DFT results

At the r2SCAN+D4 level, (Br₂)(NH₃)₂ [No. 166] shows a strongest IR peak position of 3559 cm^-1, an integrated intensity of the strongest infrared band of 486 km/mol per formula unit, a total IR intensity per unit volume of 17.09 km/mol per Å³ and a highest Γ-point phonon frequency without LO–TO splitting of 3559 cm^-1.

At the PBEsol+U level, MgMn(CO₃)₂ [No. 148] shows a strongest IR peak position of 1411 cm^-1, an integrated intensity of the strongest infrared band of 5597 km/mol per formula unit, a total IR intensity per unit volume of 77.10 km/mol per Å³, a fraction of the total IR intensity in the strongest line of 74 % and a highest Γ-point phonon frequency without LO–TO splitting of 1428 cm^-1.

At the DFT (r2SCAN) level, Ag₅Hg₂Cl₉ [No. 12] shows a strongest IR peak position of 141 cm^-1, an integrated intensity of the strongest infrared band of 354 km/mol per formula unit, a total IR intensity per unit volume of 3.62 km/mol per Å³, a fraction of the total IR intensity in the strongest line of 25 % and a highest Γ-point phonon frequency without LO–TO splitting of 366 cm^-1.

According to DFT (r2SCAN), Rb5K5Cd3O8 [Cm] has a strongest IR peak position of 172 cm^-1, an integrated intensity of the strongest infrared band of 902 km/mol per formula unit, a total IR intensity per unit volume of 17.67 km/mol per Å³, a fraction of the total IR intensity in the strongest line of 12 % and a highest Γ-point phonon frequency without LO–TO splitting of 464 cm^-1.